DFT results

According to Boltzmann transport at a constant relaxation time (r2SCAN's bands fitted to HSE06's, with spin-orbit coupling), BiInNaSb3 [No. 62] (temperature: 600, bands: hse06) has a Seebeck coefficient without doping at 600 K of -162 μV/K.